Computed values

- Cs5CuO2Te [P4/mmm], Zn substituting for Cu, 1 in 4: MACE-MPA-0 (machine-learned potential) substitutional energy -0.09 eV
- Nb₂Si₂W [P4/mbm, #127], (100) surface, 6.6 Å thick film: WC (remark: doubtful: it includes the strain energy of another functional's geometry) E_surf 2.69 J/m^2
- AlIn₂PSb₂ [P3m1, #156], neutral Sb vacancy defect (Vac_Sb) (site 1 of 4), cell size N_atoms = 48: r2SCAN+D3(BJ)-ATM (remark: doubtful: the moment doesn't fit the electron count, so bands are partly filled on this k-mesh) net magnetic moment of the simulation cell (spin only) 0.886 Bohr magnetons, largest single-site spin moment (m_max) 0.066 Bohr magnetons
- Nb₁₁Ta [Immm, #71], (001) surface, 14.8 Å thick film: r2SCAN meta-GGA work function Φ 3.53 eV
- NaCl-type MgSe, Ga at the Mg position (Ga_Mg), substituted fraction x = 1/16: SOGGA computed widest band gap in the vicinity of the Fermi level 0.273 eV, computed energy gap between occupied and unoccupied states 0.000 eV; vs experimental value: undoped MgSe (zincblende, F-43m): band gap = 4.0 eV
- Ag₄CuMg₅ [P4/mmm, #123], (110) surface, 9.1 Å thick film: r2SCAN meta-GGA work function Φ 4.02 eV
- CuPdRhTi [Pmmm, #47], neutral Ti antisite on the Cu site (Ti_Cu), 32 atoms per supercell, pure elements as reference: PET-MAD-S 1.6 (machine-learned potential) E_form -0.42 eV
- AuCoLa₆Rh₂ [R3, #146], Pt at the Rh position (Pt_Rh) (next to 1 Au and 6 La), substituted fraction x = 1/8: r2SCAN+SOC density of states within about 0.4 eV of the Fermi energy 0.829 states/eV per atom
- PdSi₂Y₃Zn₃ [P-62m, #189]: DFT (PBEsol) C33 151.7 GPa, C44 83.04 GPa, ν (Hill average) 0.273, v_L (polycrystal) 5.140 km s⁻¹, polycrystalline shear wave velocity 2.870 km s⁻¹, Debye temperature from elastic wave velocities 359.2 K
- Al₅AsInSb₅ [P3m1, #156], Ge at the Al position (Ge_Al) (site 1 of 5), substituted fraction x = 1/20: HSE06 hybrid DFT computed widest band gap in the vicinity of the Fermi level 0.354 eV, computed energy gap between occupied and unoccupied states 0.000 eV
- cubic BaMoO₃, Te at the Mo position (Te_Mo), substituted fraction x = 1/8: HSE06 hybrid DFT (remark: doubtful: the cell's symmetry or starting geometry may have kept it from a lower structure) substitutional energy 4.98 eV
- MgCu5, (110) film, about 10 Å thick ({311} on the underlying cubic axes): DFT (PBEsol) work function Φ 4.53 eV
- AsBe₂P₃Si₂ [C2, #5]: AM05 computed widest band gap in the vicinity of the Fermi level 0.932 eV, computed energy gap between occupied and unoccupied states 0.932 eV
- C₂Ge₂Si₃Sn [P3m1, #156], neutral Ge antisite on the Si site (Ge_Si) (site 1 of 6), 48 atoms per supercell, pure elements as reference: MACE-MPA-0 (machine-learned potential) E_form 0.34 eV
- Ir₂Nb₃Ru₇ [P-4m2, #115], neutral Nb vacancy defect (Vac_Nb) (next to 4 Ir and 8 Ru), 48 atoms per supercell, pure elements as reference: DFT (PBEsol) E_form 4.88 eV
- HfInNiPt [F-43m, #216], (110) surface, 11.3 Å thick film: DFT-LDA work function Φ 4.52 eV
- Sc2MnC2 [C2/m], (001) surface, 10.8 Å film: DFT (PBEsol) work function Φ 3.29 eV
- PS₃Zn, neutral S vacancy defect (Vac_S) (site 2 of 3) in a sheet, cell size N_atoms = 30: HSE06 hybrid DFT computed widest band gap in the vicinity of the Fermi level 3.608 eV, computed energy gap between occupied and unoccupied states 3.608 eV
- Au₆GaMg₅ [Immm, #71], (001) surface, 20.8 Å thick film: MACE-MPA-0 (machine-learned potential) E_surf 0.74 J/m^2
- BGa₂N₂P [Imm2, #44], (100) surface, 6.4 Å thick film: HSE06 hybrid DFT IP 5.95 eV
- As₂Ga₃Sb [P-4m2, #115], neutral As antisite on the Sb site (As_Sb), cell size N_atoms = 24: DFT-LDA computed energy gap between occupied and unoccupied states 0.000 eV
- Al₂CeGe₂ [P-3m1, #164]: DFT (PBEsol) unit cell dimension a 4.240 angstrom, unit-cell parameter c 6.777 angstrom, theoretical density 5.340 g/cm^3, mean nearest-neighbour (NN) spacing 2.631 angstrom, shortest interatomic distance 2.532 angstrom
- ScPd [Cmcm], (010) surface, 9.8 Å film: MS-PBEl density of states within about 0.2 eV of the Fermi energy 0.692 states/eV per atom
- Co₃Fe₆Ni₃Pt₄ [Cmmm, #65]: DFT-LDA density of states within about 0.4 eV of the Fermi energy 0.966 states/eV per atom, spin polarization around the Fermi energy -43.56 %, largest single-site spin moment (m_max) 2.774 Bohr magnetons
- HgKS [C2/m, #12], (001) surface, 7.1 Å thick film: r2SCAN+rVV10 (remark: doubtful: it includes the strain energy of another functional's geometry) E_surf 0.27 J/m^2
- AgCu₄U [F-43m, #216], Zr at the U position (Zr_U), substituted fraction x = 1/4: DFT (PBEsol) (remark: not the ground state) unit cell dimension a 6.995 angstrom, average distance from the dopant site to its 16 nearest neighbors 2.908 angstrom, ΔV/V (per-atom volumes) -1.628 %
- Cu₃Nb₄ [Cmmm, #65], Ta at the Nb position (Ta_Nb) (15-fold site), substituted fraction x = 1/16: r2SCAN+D3(BJ)-ATM+SOC density of states within about 0.4 eV of the Fermi energy 0.842 states/eV per atom
- GeSiZr₄ [P4/mcc, #124], neutral Ge antisite on the Si site (Ge_Si), 24 atoms per supercell, pure elements as reference: r2SCAN+SOC (remark: doubtful: it includes the strain energy of another functional's geometry) E_form 0.08 eV
- MnNiO₈Se₂ [P-3m1, #164]: PBEsol+DMFT (remark: not the ground state) max. long-lived d moment (PM state) 4.884 Bohr magnetons, largest unscreened (instantaneous) d-shell local moment 4.896 Bohr magnetons
- Ir₅La₂Ni₅ [Pmmm, #47]: DFT (PBEsol) bulk modulus B_0 208 GPa
- α-quartz SiO2 [P3221], (0001) surface, 9.1 Å film: r2SCAN meta-GGA mean nearest-neighbour (NN) spacing 1.584 angstrom, vertical distance between the film's topmost and bottommost nuclei 8.212 angstrom, shortest interatomic distance 1.513 angstrom
- CuMgZr₄ [P4/mmm, #123]: r2SCAN meta-GGA unit cell dimension a 3.160 angstrom, unit-cell parameter c 12.80 angstrom